formula, system, theory, remark, result
amorphous Al2O3 with 7.2 OH per nm², "Mo(C6H6)2 adsorbed on a full inhibitor layer of bis(dimethylamino)dimethylsilane (bound by SiMe2(NMe2)2 + H* → SiC4H12N* + C2H7N; 1.8 per nm²), less one molecule per cell,, 1.11 nm² cell", transition-state theory on HSE06-D3(BJ)//r2SCAN+rVV10, not checked against measurements; a structure isn't fully relaxed; one patch of a glass that a learned potential made; the slab has a lower form; with estimated vibrations, Arrhenius desorption activation energy of the intact molecule at 250 °C 1.03 eV; log10(k_des/s⁻¹) for molecular desorption at 150 °C 4.1; log10(k_des/s⁻¹) for molecular desorption at 250 °C 6.5; log10(k_des/s⁻¹) for molecular desorption at 350 °C 8.1
"amorphous Si3N4, surface groups: 4.3 NH2/nm² + 4.3 NH/nm²", "MoO2Cl2 adsorbed on a full inhibitor layer of phenol (bound by phenol → C6H5O* + H*; 1.7 per nm²), 1.16 nm² cell", transition-state theory on HSE06-D3(BJ)//r2SCAN+rVV10, not checked against measurements; one patch of a glass that a learned potential made; the slab has a lower form; with estimated vibrations, Arrhenius desorption activation energy of the intact molecule at 400 °C 1.56 eV; log10(k_des/s⁻¹) for molecular desorption at 250 °C 2.4; log10(k_des/s⁻¹) for molecular desorption at 400 °C 5.8; log10(k_des/s⁻¹) for molecular desorption at 550 °C 7.9
a-SiO2 with an OH site density of 4.1 sites/nm², "(cyclopentadienyl)tris(dimethylamido)hafnium adsorbed on a full inhibitor layer of butyltrihydroxysilane (bound by Si(nBu)(OH)3 + H* → SiC4H11O2* + H2O; 2.8 per nm²), 1.45 nm² cell", transition-state theory on ωB97M-V//r2SCAN+rVV10, not checked against measurements; one patch of a glass that a learned potential made; the slab has a lower form; with estimated vibrations, Arrhenius desorption activation energy of the intact molecule at 250 °C 1.02 eV; log10(k_des/s⁻¹) for molecular desorption at 150 °C 6.9; log10(k_des/s⁻¹) for molecular desorption at 250 °C 9.3; log10(k_des/s⁻¹) for molecular desorption at 350 °C 10.8
bare Pt(111) slab, "HfCl4 adsorbed on a full inhibitor layer of 3-hexyne (bound by hexyne → C6H9* + ½ H2; 3.0 per nm²), 1.67 nm² cell", transition-state theory on optB88-vdW//r2SCAN+rVV10, not checked against measurements; with estimated vibrations, Arrhenius desorption activation energy of the intact molecule at 250 °C 0.52 eV; log10(k_des/s⁻¹) for molecular desorption at 150 °C 10.3; log10(k_des/s⁻¹) for molecular desorption at 250 °C 11.5; log10(k_des/s⁻¹) for molecular desorption at 350 °C 12.3
clean TiN(100), "C6H6 adsorbed, 1.16 nm² cell", transition-state theory on rev-vdW-DF2//r2SCAN+rVV10, not checked against measurements, Arrhenius desorption activation energy of the intact molecule at 250 °C 0.54 eV; log10(k_des/s⁻¹) for molecular desorption at 150 °C 8.8; log10(k_des/s⁻¹) for molecular desorption at 250 °C 10.1; log10(k_des/s⁻¹) for molecular desorption at 350 °C 10.9; log10(k_des/s⁻¹) for molecular desorption at 450 °C 11.5
a-HfO2 with an OH site density of 6.7 sites/nm², "butanoic acid adsorbed, 1.19 nm² cell", transition-state theory on optB88-vdW//r2SCAN+rVV10, not checked against measurements; one patch of a glass that a learned potential made, Arrhenius desorption activation energy of the intact molecule at 250 °C 1.49 eV; log10(k_des/s⁻¹) for molecular desorption at 150 °C 0.7; log10(k_des/s⁻¹) for molecular desorption at 250 °C 4.1; log10(k_des/s⁻¹) for molecular desorption at 350 °C 6.4; log10(k_des/s⁻¹) for molecular desorption at 450 °C 8.0
bare Ru(0001) slab, "tricarbonyl(trimethylenemethane)ruthenium adsorbed on a full inhibitor layer of acetylacetone (enol) (bound by Hacac → C5H7O2* + ½ H2; 2.5 per nm²), 1.57 nm² cell", transition-state theory on optB88-vdW//r2SCAN+rVV10, not checked against measurements; with estimated vibrations, Arrhenius desorption activation energy of the intact molecule at 250 °C 0.58 eV; log10(k_des/s⁻¹) for molecular desorption at 150 °C 10.7; log10(k_des/s⁻¹) for molecular desorption at 250 °C 12.0; log10(k_des/s⁻¹) for molecular desorption at 350 °C 12.9
bare Mo(110) slab, "MoCl5 adsorbed on a full inhibitor layer of ethanol (bound by EtOH → C2H5O* + ½ H2; 5.9 per nm²), 1.54 nm² cell", transition-state theory on r2SCAN+rVV10, "not checked against measurements; the adsorbed precursor is ionized, so this holds only at about one per cell; with estimated vibrations", Arrhenius desorption activation energy of the intact molecule at 400 °C 2.50 eV; log10 of the frequency factor for molecular desorption in s⁻¹ at 400 °C 16.8; log10(k_des/s⁻¹) for molecular desorption at 250 °C -7.3; log10(k_des/s⁻¹) for molecular desorption at 400 °C -1.9; log10(k_des/s⁻¹) for molecular desorption at 550 °C 1.5
bare W(110) slab, "methoxo(methyl)bis(methylcyclopentadienyl)hafnium adsorbed on a full inhibitor layer of butanal (bound by butanal → C4H7O* + ½ H2; 4.0 per nm²), less one molecule per cell,, 1.48 nm² cell", transition-state theory on optB88-vdW//r2SCAN+rVV10, not checked against measurements; with estimated vibrations, Arrhenius desorption activation energy of the intact molecule at 250 °C 1.20 eV; log10(k_des/s⁻¹) for molecular desorption at 150 °C 4.4; log10(k_des/s⁻¹) for molecular desorption at 250 °C 7.2; log10(k_des/s⁻¹) for molecular desorption at 350 °C 9.0
bare Cu(110) slab, "aniline adsorbed, 1.08 nm² cell", transition-state theory on rev-vdW-DF2//r2SCAN+rVV10, this method missed its lab check on desorption, Arrhenius desorption activation energy of the intact molecule at 250 °C 1.14 eV; log10(k_des/s⁻¹) for molecular desorption at 150 °C 4.4; log10(k_des/s⁻¹) for molecular desorption at 250 °C 7.0; log10(k_des/s⁻¹) for molecular desorption at 350 °C 8.8; log10(k_des/s⁻¹) for molecular desorption at 450 °C 10.0
a-WO3 surface (4.1 OH nm⁻²) representing the native oxide of tungsten, "bis(ethylcyclopentadienyl)ruthenium adsorbed on a full inhibitor layer of acetic acid (bound by AcOH + OH* → C2H3O2* + H2O; 3.4 per nm²), less one molecule per cell,, 1.46 nm² cell", transition-state theory on optB88-vdW//r2SCAN+rVV10, not checked against measurements; its electronic state is in doubt; one patch of a glass that a learned potential made; with estimated vibrations, Arrhenius desorption activation energy of the intact molecule at 250 °C 1.16 eV; log10(k_des/s⁻¹) for molecular desorption at 150 °C 4.4; log10(k_des/s⁻¹) for molecular desorption at 250 °C 7.1; log10(k_des/s⁻¹) for molecular desorption at 350 °C 8.8
a-TiO2 with an OH site density of 4.1 sites/nm², "MoO2Cl2 adsorbed on a full inhibitor layer of acetic acid (bound by AcOH + OH* → C2H3O2* + H2O; 4.1 per nm²), less one molecule per cell,, 1.46 nm² cell", transition-state theory on ωB97M-V//r2SCAN+rVV10, not checked against measurements; one patch of a glass that a learned potential made; with estimated vibrations, Arrhenius desorption activation energy of the intact molecule at 400 °C 0.96 eV; log10(k_des/s⁻¹) for molecular desorption at 250 °C 8.6; log10(k_des/s⁻¹) for molecular desorption at 400 °C 10.7; log10(k_des/s⁻¹) for molecular desorption at 550 °C 12.0